Simulation summary

1. hexagonal La<sub>3</sub>IrAl<sub>3</sub>Sn<sub>2</sub> in P-62m, No. 189, iridium-193 Mössbauer spectra: r²SCAN Ir IS vs. Ir metal 0.70 mm/s
2. hexagonal Hf<sub>3</sub>Fe<sub>2</sub>In<sub>3</sub> in P-62m, No. 189: r²SCAN electronic DOS at the Fermi energy 0.41 per eV per atom
3. monoclinic SmMoO<sub>4</sub>F in P2<sub>1</sub>/c, No. 14: r²SCAN number of electrons in occupied 2p states per F atom 5.6, occupied F 2p band centre relative to the VBM -2.17 eV
4. triclinic Fr<sub>2</sub>(O<sub>2</sub>)F<sub>6</sub> in P1, No. 1: r2SCAN shifted to the HSE06 gap refractive index n at 3° from [100] (λ = 589 nm) 1.51, index of refraction at 589 nm for light polarized 25° from the c-axis 2.06, refractive index at 589 nm in a direction 53° from the b axis 2.29
5. hexagonal Ce<sub>3</sub>FeInS<sub>7</sub> in P6<sub>3</sub>, No. 173: r²SCAN electron DOS mass m<sub>de</sub> 6.8 mₑ, effective DOS N<sub>c</sub> (T = 300 K) 4.5e+20 per cm³, spacing of the two lowest conduction bands in the spin channel of the CBM 0.20 eV, energy offset to the CBM of the other spin channel 0.01 eV, valence band DOS mass 13 mₑ, valence band effective density of states N<sub>v</sub> at room temperature 1.2e+21 per cm³
6. rhombohedral In<sub>3</sub>(BF<sub>4</sub>)<sub>2</sub> in R-3m, No. 166: r²SCAN volume-specific absorption cross-section σ<sub>abs</sub>/V of a small sphere in H₂O (400–700 nm) 20 μm²/μm³, volume-specific absorption cross-section σ<sub>abs</sub>/V of a small sphere in H₂O (700–1350 nm) 7.9 μm²/μm³
7. Na2EuIO6 in P21/c: r²SCAN magnetisation μ<sub>0M</sub> 0.54 T
8. hexagonal Ti<sub>6</sub>IrGe<sub>2</sub> in P-62m, No. 189: r²SCAN Drude plasma energy ħΩ_p 2.36 eV, Fermi velocity v<sub>F</sub> (rms) 2.54 ×10⁵ m/s, resistivity–mean free path product (ρλ) 25.1 ×10⁻¹⁶ Ω m², lowest Drude plasma frequency 1.80 eV, highest plasma frequency ω<sub>p</sub> in any direction 3.20 eV, resistivity scaling figure of merit ρλ for the best axis 16.1 ×10⁻¹⁶ Ω m²
9. ZnGaVO4 in C2/m: r2SCAN+U ρ<sub>calc</sub> 5.63 g/cm³
10. monoclinic SbNS in P2<sub>1</sub>/c, No. 14: r2SCAN+rVV10 electron effective mass parallel to the layers 0.47 mₑ, electron DOS mass m<sub>de</sub> 1.6 mₑ, effective DOS N<sub>c</sub> (T = 300 K) 5e+19 per cm³, energy separation between the two lowest conduction bands 0.41 eV, effective mass of holes 0.74 mₑ, in-plane hole effective mass 0.50 mₑ
11. MnCuAu2 in P4/mmm: r²SCAN magnetisation μ<sub>0M</sub> 0.82 T, spin polarisation P(E<sub>F</sub>) -7 %
12. tetragonal SrV<sub>2</sub>As<sub>2</sub> in I4/mmm, No. 139: r²SCAN volume-specific absorption cross-section σ<sub>abs</sub>/V of a small sphere in H₂O (400–700 nm) 14 μm²/μm³, volume-specific absorption cross-section σ<sub>abs</sub>/V of a small sphere in H₂O (700–1350 nm) 9.0 μm²/μm³